[GGA-PBEsol] diamond cubic silicon (Fd-3m), migration of the Ta interstitial, path: the lowest for long-range travel, charge 0 (remark: a change of spin could lower the barrier; the same calculation in r2SCAN missed its lab check): lowest principal component of the activation elastic dipole tensor, transition state minus the orientation average of the ground state (positive if the crystal expands) = 8.7 eV, ΔP_2 (ΔP_1 ≤ ΔP_2 ≤ ΔP_3), principal values of the saddle-point elastic dipole minus the orientation-averaged ground-state dipole, positive = expansive = 8.7 eV, maximum eigenvalue of the elastic dipole difference P_saddle − ⟨P_gs⟩, with ⟨ ⟩ the average over orientations (positive = expansive) = 9.0 eV
[HSE] anatase TiO2 (I41/amd), C migration by the interstitial mechanism, path: the lowest for long-range travel, charge +4 (remark: not checked against measurements): lowest principal component of the activation elastic dipole tensor, transition state minus the orientation average of the ground state (positive if the crystal expands) = 0.5 eV, ΔP_2 (ΔP_1 ≤ ΔP_2 ≤ ΔP_3), principal values of the saddle-point elastic dipole minus the orientation-averaged ground-state dipole, positive = expansive = 2.9 eV, maximum eigenvalue of the elastic dipole difference P_saddle − ⟨P_gs⟩, with ⟨ ⟩ the average over orientations (positive = expansive) = 4.5 eV
[r²SCAN] hcp titanium, Al–vacancy pair moving on the Ti sublattice, path: the lowest for long-range travel within one plane (remark: a rival form or path lies close; the same calculation in PBEsol missed its lab check): lowest principal component of the activation elastic dipole tensor, transition state minus the orientation average of the ground state (positive if the crystal expands) = -4.8 eV, ΔP_2 (ΔP_1 ≤ ΔP_2 ≤ ΔP_3), principal values of the saddle-point elastic dipole minus the orientation-averaged ground-state dipole, positive = expansive = -1.3 eV, maximum eigenvalue of the elastic dipole difference P_saddle − ⟨P_gs⟩, with ⟨ ⟩ the average over orientations (positive = expansive) = 9.0 eV
[HSE] diamond-cubic Ge (Fd-3m), Sb migration by the interstitial mechanism, path: the lowest for long-range travel, charge +1 (remark: a rival form or path lies close; the same calculation in r2SCAN missed its lab check): lowest principal component of the activation elastic dipole tensor, transition state minus the orientation average of the ground state (positive if the crystal expands) = -5.1 eV, ΔP_2 (ΔP_1 ≤ ΔP_2 ≤ ΔP_3), principal values of the saddle-point elastic dipole minus the orientation-averaged ground-state dipole, positive = expansive = -1.9 eV, maximum eigenvalue of the elastic dipole difference P_saddle − ⟨P_gs⟩, with ⟨ ⟩ the average over orientations (positive = expansive) = 11.7 eV
[GGA-PBEsol] monoclinic zirconia (P21/c), migration of the Ge interstitial, path: the lowest for long-range travel within one plane, charge +4 (remark: a rival form or path lies close; not checked against measurements): lowest principal component of the activation elastic dipole tensor, transition state minus the orientation average of the ground state (positive if the crystal expands) = -13.9 eV, ΔP_2 (ΔP_1 ≤ ΔP_2 ≤ ΔP_3), principal values of the saddle-point elastic dipole minus the orientation-averaged ground-state dipole, positive = expansive = 10.3 eV, maximum eigenvalue of the elastic dipole difference P_saddle − ⟨P_gs⟩, with ⟨ ⟩ the average over orientations (positive = expansive) = 16.7 eV
[GGA-PBEsol] theta-alumina (C2/m), migration of the F interstitial, path: the lowest for long-range travel along one line, charge -1 (remark: not checked against measurements): lowest principal component of the activation elastic dipole tensor, transition state minus the orientation average of the ground state (positive if the crystal expands) = -10.6 eV, ΔP_2 (ΔP_1 ≤ ΔP_2 ≤ ΔP_3), principal values of the saddle-point elastic dipole minus the orientation-averaged ground-state dipole, positive = expansive = -0.4 eV, maximum eigenvalue of the elastic dipole difference P_saddle − ⟨P_gs⟩, with ⟨ ⟩ the average over orientations (positive = expansive) = 4.5 eV
[GGA-PBEsol] beta-Ga2O3 (C2/m), N migration by the vacancy mechanism, path: the lowest for long-range travel along one line, on O's site, paired with a vacancy of O, charge +1 (remark: a rival form or path lies close; not checked against measurements): lowest principal component of the activation elastic dipole tensor, transition state minus the orientation average of the ground state (positive if the crystal expands) = -4.2 eV, ΔP_2 (ΔP_1 ≤ ΔP_2 ≤ ΔP_3), principal values of the saddle-point elastic dipole minus the orientation-averaged ground-state dipole, positive = expansive = -0.9 eV, maximum eigenvalue of the elastic dipole difference P_saddle − ⟨P_gs⟩, with ⟨ ⟩ the average over orientations (positive = expansive) = 2.4 eV
[GGA-PBEsol] Pt (Fm-3m), Pt migration by the vacancy mechanism, path: a nearest-neighbour hop (remark: this method missed its lab check): lowest principal component of the activation elastic dipole tensor, transition state minus the orientation average of the ground state (positive if the crystal expands) = 0.1 eV, ΔP_2 (ΔP_1 ≤ ΔP_2 ≤ ΔP_3), principal values of the saddle-point elastic dipole minus the orientation-averaged ground-state dipole, positive = expansive = 2.3 eV, maximum eigenvalue of the elastic dipole difference P_saddle − ⟨P_gs⟩, with ⟨ ⟩ the average over orientations (positive = expansive) = 11.4 eV
[DD-r2SCAN] monoclinic hafnium oxide (P21/c), migration of the P interstitial, path: the lowest for long-range travel within one plane, charge -1 (remark: not checked against measurements): lowest principal component of the activation elastic dipole tensor, transition state minus the orientation average of the ground state (positive if the crystal expands) = 3.5 eV, ΔP_2 (ΔP_1 ≤ ΔP_2 ≤ ΔP_3), principal values of the saddle-point elastic dipole minus the orientation-averaged ground-state dipole, positive = expansive = 18.9 eV, maximum eigenvalue of the elastic dipole difference P_saddle − ⟨P_gs⟩, with ⟨ ⟩ the average over orientations (positive = expansive) = 23.3 eV
[HSE] 2H-aluminum nitride, migration of the Mg interstitial, path: the lowest for long-range travel within one plane, charge +2 (remark: a rival form or path lies close; not checked against measurements): lowest principal component of the activation elastic dipole tensor, transition state minus the orientation average of the ground state (positive if the crystal expands) = -1.1 eV, ΔP_2 (ΔP_1 ≤ ΔP_2 ≤ ΔP_3), principal values of the saddle-point elastic dipole minus the orientation-averaged ground-state dipole, positive = expansive = 1.0 eV, maximum eigenvalue of the elastic dipole difference P_saddle − ⟨P_gs⟩, with ⟨ ⟩ the average over orientations (positive = expansive) = 5.2 eV
[r²SCAN] bcc niobium, Zn–vacancy pair moving on the Nb sublattice, path: the lowest for long-range travel (remark: an unconfirmed saddle; the same calculation in PBEsol missed its lab check): lowest principal component of the activation elastic dipole tensor, transition state minus the orientation average of the ground state (positive if the crystal expands) = -2.6 eV, ΔP_2 (ΔP_1 ≤ ΔP_2 ≤ ΔP_3), principal values of the saddle-point elastic dipole minus the orientation-averaged ground-state dipole, positive = expansive = 4.6 eV, maximum eigenvalue of the elastic dipole difference P_saddle − ⟨P_gs⟩, with ⟨ ⟩ the average over orientations (positive = expansive) = 4.6 eV
[RPBE] MnP-type nickel monosilicide, Mo–vacancy pair moving on the Ni sublattice, path: the lowest for long-range travel along one line (remark: a rival form or path lies close; not checked against measurements): lowest principal component of the activation elastic dipole tensor, transition state minus the orientation average of the ground state (positive if the crystal expands) = 3.2 eV, ΔP_2 (ΔP_1 ≤ ΔP_2 ≤ ΔP_3), principal values of the saddle-point elastic dipole minus the orientation-averaged ground-state dipole, positive = expansive = 9.8 eV, maximum eigenvalue of the elastic dipole difference P_saddle − ⟨P_gs⟩, with ⟨ ⟩ the average over orientations (positive = expansive) = 14.4 eV
[GGA-PBEsol] hexagonal lanthanum oxide (P-3m1), In–vacancy pair moving on the La sublattice, path: the lowest for long-range travel within one plane, charge -3 (remark: a rival form or path lies close; not checked against measurements): lowest principal component of the activation elastic dipole tensor, transition state minus the orientation average of the ground state (positive if the crystal expands) = -8.0 eV, ΔP_2 (ΔP_1 ≤ ΔP_2 ≤ ΔP_3), principal values of the saddle-point elastic dipole minus the orientation-averaged ground-state dipole, positive = expansive = -2.7 eV, maximum eigenvalue of the elastic dipole difference P_saddle − ⟨P_gs⟩, with ⟨ ⟩ the average over orientations (positive = expansive) = 8.7 eV
[r²SCAN] face-centered cubic rhodium, Ta–vacancy pair moving on the Rh sublattice, path: the lowest for long-range travel (remark: a rival form or path lies close; the same calculation in PBEsol missed its lab check): lowest principal component of the activation elastic dipole tensor, transition state minus the orientation average of the ground state (positive if the crystal expands) = -1.6 eV, ΔP_2 (ΔP_1 ≤ ΔP_2 ≤ ΔP_3), principal values of the saddle-point elastic dipole minus the orientation-averaged ground-state dipole, positive = expansive = 3.5 eV, maximum eigenvalue of the elastic dipole difference P_saddle − ⟨P_gs⟩, with ⟨ ⟩ the average over orientations (positive = expansive) = 13.8 eV
[GGA-PBEsol] zincblende gallium arsenide, migration of the Mg interstitial, path: the lowest for long-range travel, charge +2 (remark: a rival form or path lies close; the same calculation in r2SCAN missed its lab check): lowest principal component of the activation elastic dipole tensor, transition state minus the orientation average of the ground state (positive if the crystal expands) = -1.7 eV, ΔP_2 (ΔP_1 ≤ ΔP_2 ≤ ΔP_3), principal values of the saddle-point elastic dipole minus the orientation-averaged ground-state dipole, positive = expansive = 3.1 eV, maximum eigenvalue of the elastic dipole difference P_saddle − ⟨P_gs⟩, with ⟨ ⟩ the average over orientations (positive = expansive) = 3.1 eV
[RPBE] fluorite-type nickel disilicide, As–vacancy pair moving on the Si sublattice, path: the lowest for long-range travel (remark: not checked against measurements): lowest principal component of the activation elastic dipole tensor, transition state minus the orientation average of the ground state (positive if the crystal expands) = 0.4 eV, ΔP_2 (ΔP_1 ≤ ΔP_2 ≤ ΔP_3), principal values of the saddle-point elastic dipole minus the orientation-averaged ground-state dipole, positive = expansive = 1.7 eV, maximum eigenvalue of the elastic dipole difference P_saddle − ⟨P_gs⟩, with ⟨ ⟩ the average over orientations (positive = expansive) = 4.6 eV
[HSE] zincblende indium phosphide, As–vacancy pair moving on the P sublattice, path: the lowest for long-range travel, charge +1 (remark: a rival form or path lies close; the same calculation in r2SCAN missed its lab check): lowest principal component of the activation elastic dipole tensor, transition state minus the orientation average of the ground state (positive if the crystal expands) = -2.5 eV, ΔP_2 (ΔP_1 ≤ ΔP_2 ≤ ΔP_3), principal values of the saddle-point elastic dipole minus the orientation-averaged ground-state dipole, positive = expansive = 1.3 eV, maximum eigenvalue of the elastic dipole difference P_saddle − ⟨P_gs⟩, with ⟨ ⟩ the average over orientations (positive = expansive) = 13.6 eV
[r²SCAN] wurtzite GaN (P63mc), Hf migration by the vacancy mechanism, path: the lowest for long-range travel within one plane, on Ga's site, paired with a vacancy of Ga, charge -2 (remark: a rival form or path lies close; not checked against measurements): lowest principal component of the activation elastic dipole tensor, transition state minus the orientation average of the ground state (positive if the crystal expands) = -11.6 eV, ΔP_2 (ΔP_1 ≤ ΔP_2 ≤ ΔP_3), principal values of the saddle-point elastic dipole minus the orientation-averaged ground-state dipole, positive = expansive = 3.3 eV, maximum eigenvalue of the elastic dipole difference P_saddle − ⟨P_gs⟩, with ⟨ ⟩ the average over orientations (positive = expansive) = 11.1 eV
[r²SCAN] hcp Ru (P63/mmc), Co migration by the vacancy mechanism, path: the lowest for long-range travel, on Ru's site, paired with a vacancy of Ru (remark: a rival form or path lies close; the same calculation in PBEsol missed its lab check): lowest principal component of the activation elastic dipole tensor, transition state minus the orientation average of the ground state (positive if the crystal expands) = -0.2 eV, ΔP_2 (ΔP_1 ≤ ΔP_2 ≤ ΔP_3), principal values of the saddle-point elastic dipole minus the orientation-averaged ground-state dipole, positive = expansive = 1.0 eV, maximum eigenvalue of the elastic dipole difference P_saddle − ⟨P_gs⟩, with ⟨ ⟩ the average over orientations (positive = expansive) = 12.1 eV
[r²SCAN] 4H-silicon carbide, P–vacancy pair moving on the Si sublattice, path: the lowest for long-range travel within one plane, charge -2 (remark: a rival form or path lies close; the supercell may bias an open shell's anisotropy; not checked against measurements): lowest principal component of the activation elastic dipole tensor, transition state minus the orientation average of the ground state (positive if the crystal expands) = -12.5 eV, ΔP_2 (ΔP_1 ≤ ΔP_2 ≤ ΔP_3), principal values of the saddle-point elastic dipole minus the orientation-averaged ground-state dipole, positive = expansive = -0.4 eV, maximum eigenvalue of the elastic dipole difference P_saddle − ⟨P_gs⟩, with ⟨ ⟩ the average over orientations (positive = expansive) = 10.6 eV
[RPBE] fluorite-type cobalt disilicide (Fm-3m), Ru–vacancy pair moving on the Co sublattice, path: the lowest for long-range travel (remark: a rival form or path lies close; not checked against measurements): lowest principal component of the activation elastic dipole tensor, transition state minus the orientation average of the ground state (positive if the crystal expands) = -0.9 eV, ΔP_2 (ΔP_1 ≤ ΔP_2 ≤ ΔP_3), principal values of the saddle-point elastic dipole minus the orientation-averaged ground-state dipole, positive = expansive = 8.3 eV, maximum eigenvalue of the elastic dipole difference P_saddle − ⟨P_gs⟩, with ⟨ ⟩ the average over orientations (positive = expansive) = 11.8 eV
[HSE] zincblende zinc sulfide, migration of the P interstitial, path: the lowest for long-range travel, charge -1 (remark: a rival form or path lies close; not checked against measurements): lowest principal component of the activation elastic dipole tensor, transition state minus the orientation average of the ground state (positive if the crystal expands) = -4.9 eV, ΔP_2 (ΔP_1 ≤ ΔP_2 ≤ ΔP_3), principal values of the saddle-point elastic dipole minus the orientation-averaged ground-state dipole, positive = expansive = 1.6 eV, maximum eigenvalue of the elastic dipole difference P_saddle − ⟨P_gs⟩, with ⟨ ⟩ the average over orientations (positive = expansive) = 4.2 eV
[GGA-PBEsol] bcc tungsten, Si–vacancy pair moving on the W sublattice, path: the lowest for long-range travel (remark: this method missed its lab check): lowest principal component of the activation elastic dipole tensor, transition state minus the orientation average of the ground state (positive if the crystal expands) = -6.0 eV, ΔP_2 (ΔP_1 ≤ ΔP_2 ≤ ΔP_3), principal values of the saddle-point elastic dipole minus the orientation-averaged ground-state dipole, positive = expansive = 3.1 eV, maximum eigenvalue of the elastic dipole difference P_saddle − ⟨P_gs⟩, with ⟨ ⟩ the average over orientations (positive = expansive) = 3.1 eV
[r²SCAN] zincblende gallium phosphide (F-43m), migration of the F interstitial, path: the lowest for long-range travel, charge -1 (remark: not checked against measurements): lowest principal component of the activation elastic dipole tensor, transition state minus the orientation average of the ground state (positive if the crystal expands) = -6.3 eV, ΔP_2 (ΔP_1 ≤ ΔP_2 ≤ ΔP_3), principal values of the saddle-point elastic dipole minus the orientation-averaged ground-state dipole, positive = expansive = 3.3 eV, maximum eigenvalue of the elastic dipole difference P_saddle − ⟨P_gs⟩, with ⟨ ⟩ the average over orientations (positive = expansive) = 3.3 eV
[r²SCAN] fcc iridium, Re–vacancy pair moving on the Ir sublattice, path: the lowest for long-range travel (remark: a rival form or path lies close; the same calculation in PBEsol missed its lab check): lowest principal component of the activation elastic dipole tensor, transition state minus the orientation average of the ground state (positive if the crystal expands) = 0.2 eV, ΔP_2 (ΔP_1 ≤ ΔP_2 ≤ ΔP_3), principal values of the saddle-point elastic dipole minus the orientation-averaged ground-state dipole, positive = expansive = 6.2 eV, maximum eigenvalue of the elastic dipole difference P_saddle − ⟨P_gs⟩, with ⟨ ⟩ the average over orientations (positive = expansive) = 21.1 eV
[GGA-PBEsol] rock-salt TiC (Fm-3m), O migration by the vacancy mechanism, path: the lowest for long-range travel, on C's site, paired with a vacancy of C (remark: a rival form or path lies close; not checked against measurements): lowest principal component of the activation elastic dipole tensor, transition state minus the orientation average of the ground state (positive if the crystal expands) = -4.0 eV, ΔP_2 (ΔP_1 ≤ ΔP_2 ≤ ΔP_3), principal values of the saddle-point elastic dipole minus the orientation-averaged ground-state dipole, positive = expansive = 4.4 eV, maximum eigenvalue of the elastic dipole difference P_saddle − ⟨P_gs⟩, with ⟨ ⟩ the average over orientations (positive = expansive) = 24.5 eV
[HSE] zincblende zinc telluride, migration of the H interstitial, path: the lowest for long-range travel, charge -1 (remark: a rival form or path lies close; not checked against measurements): lowest principal component of the activation elastic dipole tensor, transition state minus the orientation average of the ground state (positive if the crystal expands) = -5.6 eV, ΔP_2 (ΔP_1 ≤ ΔP_2 ≤ ΔP_3), principal values of the saddle-point elastic dipole minus the orientation-averaged ground-state dipole, positive = expansive = -5.5 eV, maximum eigenvalue of the elastic dipole difference P_saddle − ⟨P_gs⟩, with ⟨ ⟩ the average over orientations (positive = expansive) = 8.7 eV
[r²SCAN] fcc copper, Al–vacancy pair moving on the Cu sublattice, path: the lowest for long-range travel (remark: a rival form or path lies close; the same calculation in PBEsol missed its lab check): lowest principal component of the activation elastic dipole tensor, transition state minus the orientation average of the ground state (positive if the crystal expands) = -0.6 eV, ΔP_2 (ΔP_1 ≤ ΔP_2 ≤ ΔP_3), principal values of the saddle-point elastic dipole minus the orientation-averaged ground-state dipole, positive = expansive = -0.1 eV, maximum eigenvalue of the elastic dipole difference P_saddle − ⟨P_gs⟩, with ⟨ ⟩ the average over orientations (positive = expansive) = 5.8 eV
[HSE] monoclinic HZO (HfZrO4) (Pc), migration of the In interstitial, an ordered alloy, path: the lowest for long-range travel along one line, charge +3 (remark: depends on the cell's size; a rival form or path lies close; not checked against measurements): lowest principal component of the activation elastic dipole tensor, transition state minus the orientation average of the ground state (positive if the crystal expands) = -14.3 eV, ΔP_2 (ΔP_1 ≤ ΔP_2 ≤ ΔP_3), principal values of the saddle-point elastic dipole minus the orientation-averaged ground-state dipole, positive = expansive = -0.6 eV, maximum eigenvalue of the elastic dipole difference P_saddle − ⟨P_gs⟩, with ⟨ ⟩ the average over orientations (positive = expansive) = 13.4 eV
[r²SCAN] cubic calcium fluoride (CaF2) (Fm-3m), migration of the P interstitial, path: the lowest for long-range travel within one plane, charge -1 (remark: a rival form or path lies close; not checked against measurements): lowest principal component of the activation elastic dipole tensor, transition state minus the orientation average of the ground state (positive if the crystal expands) = -8.5 eV, ΔP_2 (ΔP_1 ≤ ΔP_2 ≤ ΔP_3), principal values of the saddle-point elastic dipole minus the orientation-averaged ground-state dipole, positive = expansive = -5.3 eV, maximum eigenvalue of the elastic dipole difference P_saddle − ⟨P_gs⟩, with ⟨ ⟩ the average over orientations (positive = expansive) = 10.6 eV
[GGA-PBEsol] rocksalt tantalum carbide (Fm-3m), migration of the H interstitial, path: the lowest for long-range travel (remark: not checked against measurements): lowest principal component of the activation elastic dipole tensor, transition state minus the orientation average of the ground state (positive if the crystal expands) = -2.1 eV, ΔP_2 (ΔP_1 ≤ ΔP_2 ≤ ΔP_3), principal values of the saddle-point elastic dipole minus the orientation-averaged ground-state dipole, positive = expansive = -1.2 eV, maximum eigenvalue of the elastic dipole difference P_saddle − ⟨P_gs⟩, with ⟨ ⟩ the average over orientations (positive = expansive) = -1.2 eV
[GGA-PBEsol] alpha-aluminum, Si–vacancy pair moving on the Al sublattice, path: the lowest for long-range travel (remark: a rival form or path lies close; this method missed its lab check): lowest principal component of the activation elastic dipole tensor, transition state minus the orientation average of the ground state (positive if the crystal expands) = -0.1 eV, ΔP_2 (ΔP_1 ≤ ΔP_2 ≤ ΔP_3), principal values of the saddle-point elastic dipole minus the orientation-averaged ground-state dipole, positive = expansive = 0.6 eV, maximum eigenvalue of the elastic dipole difference P_saddle − ⟨P_gs⟩, with ⟨ ⟩ the average over orientations (positive = expansive) = 4.2 eV